When Y12Al7P (I4/mcm) is calculated with r2SCAN, the formation energy is -0.54 eV per atom.